Calculated properties

Within vdW-DF-cx, Sc5Co4Ni (space group P4/mmm) is found to have a net magnetic moment μ of 0.1 μB per atom.
Within HSE06, NbSiP (space group P4/nmm) is found to have a bulk modulus K of 186 GPa.
Within PET-OMat-S (machine-learned potential), Fe4Al3GaGe4 (space group I4mm) is found to have a heat of formation of -0.2 eV per atom.
Within optPBE-vdW, PdAl2 (space group P-62m) (remark: without LO-TO splitting) is found to have a top zone-centre optical mode of 336 cm-1.
LaYV2O8 (space group I-4m2) was studied in PET-OMat-S (machine-learned potential), where its bulk modulus K equals 112 GPa.
Within HISS, Hf2ZrTaN4 (space group Pmm2) is found to have a theoretical E_gap of 0.0 eV.
LaLuNSeF (space group C2/m) was studied in r2SCAN, where its heat of formation equals -2.6 eV per atom.
Si2SO3 (space group C2) was studied in GAM, where its volume per atom equals 17 Å^3/atom.
SnGe2Pb5 (space group R3m) was studied in SevenNet-l3i5 (machine-learned potential) (remark: doubtful: it relaxed to a cell whose proportions differ from the given one's by over 8%), where its heat of formation equals 0.2 eV per atom.
AlB2-type zirconium diboride (space group P6/mmm) (under biaxial strain of -0.5% in the (10-10) plane) was studied in PBEsol, where its theoretical E_gap equals 0.0 eV.
Within DD-RSH-CAM+SOC, chalcopyrite BeCN2 (space group I-42d) is found to have a theoretical E_gap of 6.1 eV.
Within PBEsol, Cu4TiTe2S2 (space group Fmm2) is found to have a volume per atom of 20 Å^3/atom.
Within r2SCAN0, BaAsH (space group R3m) (at the lattice parameters of BaPH) is found to have a theoretical E_gap of 2.0 eV.
SrAg2Al (space group R-3m) was studied in optB88-vdW, where its volume per atom equals 25 Å^3/atom.
Pd2CuGa (space group P4/mmm) was studied in PBEsol, where its heat of formation equals -0.5 eV per atom.
Ba10LaEu (space group I4/mmm) was studied in PBEsol (remark: without LO-TO splitting), where its top zone-centre optical mode equals 81 cm-1.
Within PBEsol, InGa5PAs5 (space group Pmm2) is found to have a lowest q = 0 optical phonon frequency ν_opt (minus sign if imaginary) of 44.81 cm-1, an average lattice thermal conductivity at room temperature of 16.85 W/(m K) and a Tr(κL)/3 at room temperature with zero isotopic mass variance of 17.02 W/(m K).
Within r2SCAN+D3(BJ)-ATM, SnHfGe2O7 (space group C2) is found to have a volume per atom of 13 Å^3/atom.
Within PBEsol, Mg2Ag6B (space group Fm-3m) (at the lattice parameters of Mg2Pt6B) is found to have a DOS within ~0.2 eV of EF of 0.237 states/eV per atom.
SrAgSCl (space group P4/nmm) was studied in HSE06, where its theoretical lowest direct bandgap equals 2.155 eV.
Within PET-MAD-S 1.6 (machine-learned potential), AgSn2Te3 (space group Immm) is found to have a bulk modulus K of 43 GPa.
Within GFN1-xTB (tight binding), ordered GaSb0.2As0.8 (space group I-4) is found to have a lowest q = 0 optical phonon frequency ν_opt (minus sign if imaginary) of 60.64 cm-1.
Within SOGGA, HgSn2ZnS4 (space group C2/m) is found to have a volume per atom of 21 Å^3/atom.
RhCu2Ga (space group P4/mmm) (uniaxially strained by +3% along [110], zero transverse strain) was studied in PBEsol, where its DOS within ~0.2 eV of EF equals 0.245 states/eV per atom, its Fermi-surface average of vF equals 6.305 10⁵ m/s, its strain energy equals 10.68 meV per atom and its axial stress under uniaxial loading (tensile positive) equals 8.581 GPa.